At the DFT-r2SCAN level, beta-iron tetraphosphide (#15) shows a 1D u_rms(Fe) at 298 K of 0.051 Å and a 1D u_rms(P) at 298 K of 0.059 Å.
According to HSE06 + SOC, CB electrons in Sr2NF (strontium nitride fluoride) (#227) has a thermopower S with 1e+18 carriers/cm³ at 900 K of -518 μV/K, a thermopower S with 1e+19 carriers/cm³ at 900 K of -322 μV/K and a thermopower S with 1e+20 carriers/cm³ at 900 K of -149 μV/K.
At the HSE06 + SOC level, CB electrons in Ba3Si6O9N4 (#143) shows a thermopower S with 1e+18 carriers/cm³ at 900 K of -532 μV/K, a thermopower S with 1e+19 carriers/cm³ at 900 K of -335 μV/K, a thermopower S with 1e+20 carriers/cm³ at 900 K of -153 μV/K and a thermopower S with 1e+21 carriers/cm³ at 900 K of -37 μV/K.
According to DFT-r2SCAN, BaPrMn2O5 (#123) has a minimum Mn–O interatomic distance of 1.99 Å, a minimum Pr–O interatomic distance of 2.51 Å and a minimum Ba–O interatomic distance of 2.81 Å.